First-principles data

At the r2SCAN+rVV10 level, HfIn2I4Br2 (C2/m) shows a calculated least direct gap of 2.37 eV and a calculated band gap with spin-orbit coupling of 2.10 eV. At the r2SCAN+rVV10 level, Bi2SrAs2 (R-3m) shows a nearest neighbours (Bi–As) of 2.88 Å and a nearest neighbours (Sr–As) of 3.23 Å. According to r2SCAN meta-GGA, PtYP (P63/mmc) has a states at the Fermi level of 0.32 per eV per atom. According to r2SCAN+rVV10, C20H18Fe3N4O18 (P-1) has a shear modulus of 19.9 GPa, a Young's modulus of 52.1 GPa, a Poisson ratio of 0.31, a density of 2.29 g/cm³, a hydrostatic bulk modulus of 42.2 GPa and a universal anisotropy index of 3.6. According to r2SCAN+U, Ba3CoRu2O9 (P-3m1) has a distance to the next valence band of its spin of 0.00 eV. At the r2SCAN meta-GGA level, Ga2In6Mg3 (I4/mmm) shows a width of hyperbolic range of 0.00 eV and a mean interband ε2 from 800 to 2500 nm of 45. At the r2SCAN meta-GGA level, GaNaH3BP2O10 (C2/c) shows a shear modulus of 49.5 GPa, a Young's modulus of 120 GPa, a Poisson ratio of 0.22, a density of 3.19 g/cm³, a hydrostatic bulk modulus of 68.2 GPa and a universal anisotropy index of 0.81. At the r2SCAN meta-GGA level, Al3Zn4AgBa2 (P-4m2) shows an electrons per atom (filled shells, Ba 5p) of 6.0, a band centre from the Fermi level (filled shells, Ba 5p) of -13.37 eV, an electrons per atom (filled shells, Ag 4d) of 9.9, a band centre from the Fermi level (filled shells, Ag 4d) of -5.03 eV, an electrons per atom (filled shells, Zn 3d) of 10 and a band centre from the Fermi level (filled shells, Zn 3d) of -7.32 eV. At the r2SCAN + spin-orbit coupling level, Tl2InAt3 (Immm) shows a valence spin splitting of 0.00 meV, a valence spin splitting coefficient α of 0.00 eV Å, a conduction spin splitting of 0.00 meV and a conduction spin splitting coefficient α of 0.00 eV Å. According to r2SCAN meta-GGA, TaCdLaBaO6 (Cm) has a quadrupole coupling size (La) of 50.2 MHz, a highest NQR line (La) of 10.6 MHz, a field gradient Vzz (Cd) of -2.02 ×10²¹ V/m², a field gradient's asymmetry (Cd) of 0.20, a field gradient Vzz (Ta) of -3.86 ×10²¹ V/m² and a field gradient's asymmetry (Ta) of 0.34. According to r2SCAN meta-GGA, NiCo2Fe6Y3 (R-3m) has an elastic constant (C11) of 181 GPa, an elastic constant (C12) of 69.8 GPa, an elastic constant (C13) of 75.8 GPa, an elastic constant (C33) of 215 GPa, an elastic constant (C44) of 55.1 GPa and an elastic constant (C14) of 9.2 GPa. At the r2SCAN meta-GGA level, Ta2MnB2 (P4/mbm) shows a sizes of spin moments (with spin-orbit coupling, Mn) of 1.31 μB.